Computed values

Q: What does rMS-RPBEl give for HfZrSe2Te2 (P-3m1, no. 164) (cell parameters taken from HfTiSe2Te2) (remark: doubtful)?
A: The density of states within about 0.2 eV of the Fermi level is 0.281 states/eV per atom.

Q: What does TM give for Rh5Co7 (P3m1, no. 156)?
A: The net moment is 1.25 μB/atom.

Q: What does MACE-MPA-0 (machine-learned potential) give for SmScP2 (R-3m, no. 166)?
A: The energy of formation is -1.52 eV/atom.

Q: What does DFT (PBEsol) give for Sc3Ru4Zn (R-3m, no. 166)?
A: The volume is 15.2 Å³/atom.

Q: What does r2SCAN meta-GGA give for LiNi2IO6 (R3)?
A: The energy of formation is -1.11 eV/atom.

Q: What does vdW-DF give for InScB2N4 (P3m1, no. 156) (cell parameters taken from InAlB2N4)?
A: The computed smallest direct gap is 1.495 eV.

Q: What does HSE06 hybrid DFT give for barium metasilicate (R-3m, no. 166) ((0001) plane strained biaxially by -1.5%)?
A: The computed smallest direct gap is 6.065 eV, the hole mass (harmonic mean over directions) is 2.047 m_e and the mean in-plane stress, positive in tension is -5.916 GPa.

Task: estimate the DFT (PBEsol) result for Ca4MgTe5 (R-3m, no. 166).
Answer: mean electron mass 0.36 m_e

Task: estimate the DFT (PBEsol) result for Au8Li (I4/mmm, no. 139).
Answer: elastic constant C33 172.6 GPa, elastic constant C44 37.58 GPa, Poisson's ratio (Hill average) 0.416, longitudinal speed of sound in a polycrystal 3.290 km/s, transverse speed of sound in a polycrystal 1.247 km/s and elastic Debye temperature 165.3 K

Q: What does r2SCAN meta-GGA give for cadmium metatantalate (C2/m, no. 12) (remark: doubtful)?
A: The mean electron mass is 0.93 m_e.

Task: estimate the DFT-LDA result for TiOsFeAl (F-43m, no. 216) ((001) plane strained biaxially by +1.2%).
Answer: density of states within about 0.2 eV of the Fermi level 0.914 states/eV per atom, mean Fermi velocity 2.701 10⁵ m/s, spin polarisation near the Fermi level -31.56 %, largest spin moment on one atom 0.621 μB, magnetocrystalline anisotropy (positive for an easy axis) -0.074 meV/atom and magnetocrystalline anisotropy per volume (positive for an easy axis) -0.918 MJ/m³

Q: What does HSE06 hybrid DFT give for ScTiNO2 (Imma, no. 74)?
A: The lattice constant a is 5.311 Å, the lattice constant b is 7.613 Å, the lattice constant c is 5.232 Å, the density is 4.358 g/cm³ and the mean distance to the nearest neighbour is 1.989 Å.

Q: What does vdW-DF3-opt1 give for Au3PSe4 (I-42m)?
A: The lowest optical phonon at the zone centre (negative if imaginary) is -29.44 cm⁻¹.

Q: What does DFT-LDA give for Pt6SiSb (P4/mmm)?
A: The density of states within about 0.2 eV of the Fermi level is 0.660 states/eV per atom.

Q: What does HSE06 hybrid DFT give for Ba6SSe3Te2 (C2/m) (-1.6% biaxial strain in the (100) plane)?
A: The computed band gap is 2.41 eV.

Q: What does DFT (PBEsol) give for Co9AgCu2 (P-1, no. 2) ((001) plane strained biaxially by -1.5%)?
A: The lattice constant a is 4.275 Å, the lattice constant b is 6.541 Å, the lattice constant c is 9.838 Å, the density is 9.663 g/cm³, the mean distance to the nearest neighbour is 2.418 Å and the shortest distance from Ag to its first shell of neighbours is 2.516 Å.

Task: estimate the r²SCAN+rVV10 result for WSSe (R3m, no. 160) (remark: doubtful: it includes the strain energy of another functional's geometry).
Answer: energy relative to the P3m1 order with 13% unlike pairs -4.439 meV/atom

Task: estimate the M11 result for Ba2Ge2AsP3 (C2, no. 5).
Answer: computed smallest direct gap 5.173 eV

Q: What does DFT (PBEsol) give for a two-dimensional crystal of CdPb5O6 (cell parameters taken from CdSn5O6) (remark: doubtful)?
A: The electron affinity is 2.57 eV.

Task: estimate the r2SCAN meta-GGA result for LuGaB2O6 (R-3, no. 148).
Answer: hole mass (harmonic mean over directions) 1.824 m_e, shear modulus (Hill average) 86.39 GPa, Young's modulus (Hill average) 224.1 GPa, elastic constant C11 367.9 GPa and elastic constant C12 141.3 GPa

Task: estimate the optB88-vdW result for Zr4N5 (C2/m, no. 12) (remark: doubtful: it includes the strain energy of another functional's geometry).
Answer: energy of formation -1.89 eV/atom

Task: estimate the DFT (PBEsol) result for BeMg7S6Se2 (P3m1, no. 156).
Answer: energy of formation -1.27 eV/atom

Task: estimate the optB88-vdW result for copper zinc germanium sulfide (Ama2, no. 40).
Answer: density of states within about 0.4 eV of the Fermi level 0.318 states/eV per atom

Q: What does r2SCAN meta-GGA give for ordered GaP0.5As0.5 (Cm, no. 8) ((010) plane strained biaxially by +3%) (remark: without LO-TO splitting)?
A: The top optical phonon is 343 cm-1.

Q: What does DFT (PBEsol) give for TaVCo6 (Pmm2, no. 25)?
A: The density of states within about 0.2 eV of the Fermi level is 1.241 states/eV per atom, the spin polarisation near the Fermi level is -12.87 %, the shear modulus (Hill average) is 117.2 GPa, the Young's modulus (Hill average) is 298.2 GPa, the largest spin moment on one atom is 0.696 μB and the Poisson's ratio (Hill average) is 0.272.

Task: estimate the TM result for BiInSb2Te6 (C2, no. 5) (C2 ordering, 54% unlike pairs) (remark: doubtful: it includes the strain energy of another functional's geometry).
Answer: energy relative to the Imm2 order with 67% unlike pairs -1.788 meV/atom

Task: estimate the MACE-MPA-0 (machine-learned potential) result for BeAg2SiTe4 (I-42m).
Answer: energy of formation -0.13 eV/atom

Task: estimate the r²SCAN+D3(BJ) result for InGa4AlN6 (P3, no. 143).
Answer: computed smallest direct gap 2.275 eV

Q: What does DFT-LDA give for C4H7I2NTe2 (Cc) (+1.2% uniaxial strain along [001])?
A: The computed smallest direct gap is 1.786 eV.

Task: estimate the LDA+U result for NiAgB2Br8 (P-3m1, no. 164).
Answer: spin polarisation near the Fermi level -80.18 % and largest spin moment on one atom 1.079 μB

Task: estimate the HSE06+D3(BJ) result for 1T-titanium disulfide (P-3m1, no. 164).
Answer: energy of formation -1.56 eV/atom
In the lab, it shows a formation enthalpy of -407.1 kJ/mol (hexagonal, 298 K).

Q: What does PET-MAD-S 1.6 (machine-learned potential) give for ZrIr2SiGe (I4mm, no. 107) ([001] axis strained uniaxially by -3%)?
A: The energy relative to the unstrained cell is 14.43 meV/atom and the uniaxial stress, positive in tension is -9.191 GPa.